First-principles data

formula; symmetry; functional; formation energy from the elements [eV/atom]
ZrMoC₂; R3̄m; DFT (PBE); -0.5